Calculated properties

beta-gallium sesquioxide (No. 12), Ag in an interstitial position / HSE06 / nearest-neighbor Ag-O distance (charge state +3): 1.88 angstrom / nearest-neighbor Ag-O distance (charge state +2): 1.96 angstrom / nearest-neighbor Ag-O distance (charge state +1): 2.01 angstrom
gaseous Ga(EtCp)Me2, name: (ethylcyclopentadienyl)dimethylgallium / ωB97M-V//ωB97X-D3(BJ) (remark: not checked against measurements) / vertical ionization potential: 7.99 eV / IE_ad (rearranged cation structure): 7.33 eV / adiabatic electron affinity Eea: 0.12 eV / vertical detachment energy (VDE) of the anion: 1.18 eV
amorphous SiO2 with 4.1 OH per nm², reaction O-H* + Ru(EtCp)(dmpd) → O-Ru(EtCp)* + Hdmpd (Ru(EtCp)(dmpd) = (2,4-dimethylpentadienyl)(ethylcyclopentadienyl)ruthenium) at a full inhibitor layer of (dimethylamino)trimethylsilane (bound by SiMe3(NMe2) + H* → SiC3H9* + C2H7N; 2.8 per nm²), less one molecule per cell,, 1.45 nm² cell / optB88-vdW//r2SCAN+rVV10 (remark: not checked against measurements; one patch of a glass that a learned potential made; the slab has a lower form; the top may be a constrained point on the way into the layer) / ΔETS (vs. separated reactants): 0.79 eV / change in transition-state energy due to the inhibitor (inhibited − uninhibited, most favorable site on each): 1.62 eV
cubic Cu (copper) (No. 225), (111) cleavage through a layer of substitutional V on Cu sites, 1 V per 4 primitive in-plane unit cells (planar density 4.52 × 10¹⁴ cm⁻²), electrically neutral cell, fracture plane between layers initially 2.06 Å apart / r²SCAN / rigid decohesion energy at an opening of 0.25 Å: 0.282 J m⁻² / rigid decohesion energy at an opening of 0.45 Å: 0.713 J m⁻² / rigid decohesion energy at an opening of 0.5 Å: 0.829 J m⁻² / rigid decohesion energy at an opening of 0.65 Å: 1.169 J m⁻² / rigid decohesion energy at an opening of 0.9 Å: 1.683 J m⁻² / rigid decohesion energy at an opening of 1.4 Å: 2.418 J m⁻²
isolated neutral Rh–Rh atom pair, energies in the center-of-mass system, classical scattering by the repulsive branch of the lowest state identified / scalar-relativistic CCSD(T) (remark: not checked against measurements) / transport cross-section σtr at E = 100 eV: 4.56 Å² / transport cross-section σtr at E = 300 eV: 3.04 Å²
amorphous In-Ga-Zn oxide (In:Ga:Zn = 1:3:2), O atom (bonded to 2 In and 1 Ga; 2.58 Å from the defect) at an O vacancy holding one H (charge -1; as H on metal; the missing O was bonded to 1 In and 2 Ga; nearest metals Ga at 1.8 Å, Ga at 2.0 Å, Ga at 2.8 Å, In at 3.0 Å and Zn at 3.3 Å) / r²SCAN (remark: not checked against measurements; a learned potential made the glass; metals trap two of the electrons, and in HSE06 such forms are almost never as stable as charge +1; includes a lasting rearrangement of the glass; without the cell's charged background, about 0.2 eV higher per unit of positive charge; with the core hole its sign may differ) / initial-state ΔBE(O 1s) vs. the O mean in the defect-free film: 0.01 eV / initial-state ΔBE(O 1s) vs. the same atom without the defect: -0.06 eV
*MoBr₄ → *MoBr₃ + *Br on Mo(110) predosed with nitrogen to 8.0 atoms nm⁻², surface cell area 1.12 nm² / rev-vdW-DF2 (remark: this method missed its lab check on clean surfaces' barriers; the saddle has no imaginary mode on a rigid slab; the layer rearranges into a higher form than its reference, and a lower one may exist) / ETS relative to the gas-phase reactant: -3.08 eV
the gas-phase ion-pair formation e⁻ + CoCp(CNMe) → Co(CNMe)⁺ + Cp⁻ + e⁻, CNMe: methyl isocyanide / PBE0-D3(BJ)//ωB97X-D3(BJ) (remark: not checked against measurements) / 0 K thermochemical threshold energy: 7.69 eV
RuAl(110) (clean surface), surface Ru atom (bonded to 6 Al and 4 Ru, and to Cl of the adsorbate; 0.1 Å above the adsorbate-free surface's top heavy atom; one of 2 alike) beside reacted BCl3 (split into BCl2 (on Ru) and Cl (on Al and Ru)), 1.00 nm⁻² coverage / r2SCAN+rVV10 (remark: other products may be lower) / distance from Ru to its nearest bonded Al neighbour: 2.52 angstrom / longest Ru–Al bond: 2.64 angstrom / shortest Ru–Ru bond: 2.95 angstrom / upper end of the Ru–Ru bond-length range: 3.04 angstrom / Ru(surface)-Cl(adsorbate) bond distance: 2.47 angstrom
amorphous multicomponent oxide with In, Ga and Zn cations in a mole ratio of 2:1:2, In atom (bonded to 5 O; 3.39 Å from the defect) at an O vacancy (charge +2; the missing O was bonded to 2 In, 1 Ga and 1 Zn; nearest metals Ga at 2.1 Å, Zn at 2.4 Å, In at 2.4 Å, In at 2.6 Å and Ga at 3.2 Å) / r²SCAN (remark: such values missed their lab check, which had only other elements; a learned potential made the glass) / C_Q(¹¹⁵In): 170 MHz / electric field gradient asymmetry parameter: 0.23
polar orthorhombic (Pca21) ZrO2 with Cr on 6.25% of the cation sites and compensating vacancies on 1.56% of the O sites, stress-free, one quasi-random Zr30Cr2O63 cell, single domain, axis 1 the long one and 3 along the polarization as counted from fluorite / r²SCAN (remark: not checked against measurements) / C44: 81 GPa / C55: 68 GPa / C66: 112 GPa
gas-phase dissociation Ti(NMe2)(OH) → Ti(OH) + NMe2 / r2SCAN-D4//ωB97X-D3(BJ) (remark: not checked against measurements; a ground state's spin is unsure) / bond dissociation energy (BDE) at 0 K: 3.53 eV
hexagonal gallium mononitride, Li substituting for Ga, M_tot = 3 μ_B at q = +1, M_tot = 2 μ_B at q = 0 / r²SCAN (remark: the same atoms are lower as another defect; the spin is unsure; the carrier changes its orbital on the way; one charge would lose its carrier to a band; such barriers missed their lab check, and real ones can be far lower) / ΔEb for hole capture, q = 0 (classical, from potential energy curves along the configuration coordinate): 0.12 eV
cubic Pt (platinum) (No. 225), interstitial C diffusion, CH₄/H₂ atmosphere at 1 bar per gas, treated as a dilute solid solution with no compound precipitation / r2SCAN+rVV10 + harmonic transition-state theory on rescaled r2SCAN geometries and vibrations (remark: the same calculation in r2SCAN missed its lab check on diffusivities; run without spin, though r2SCAN would give the crystal moments) / log₁₀[Φ/(atoms m⁻¹ s⁻¹)] at 100 °C: -21.8 / log₁₀[Φ/(atoms m⁻¹ s⁻¹)] at 400 °C: 0.4 / log₁₀[Φ/(atoms m⁻¹ s⁻¹)] at 800 °C: 10.9
atomic H adsorbed on Ni/Si-terminated NiSi(111) precovered with 0.6 iPr-dad per nm², 1.54 nm² cell, iPr-dad: 1,4-diisopropyl-1,4-diazabutadiene / r2SCAN+rVV10//rev-vdW-DF2 (remark: the same calculation in rev-vdW-DF2 missed its lab check on clean surfaces) / E_f [reference species: H₂(g)]: -0.76 eV
single Ta atom on freestanding 1H-MoS₂ monolayer with two adjacent S vacancies in the top S layer, initial adsorption site, atom arriving from below / r2SCAN+rVV10 / net atomic charge of Ta from Bader analysis: 1.42 e / Hirshfeld magnetic moment of Ta: 0.46 Bohr magnetons / total spin moment M_tot: 1 Bohr magnetons / shortest Ta–S interatomic distance: 2.23 angstrom / shortest Ta–Mo interatomic distance: 2.43 angstrom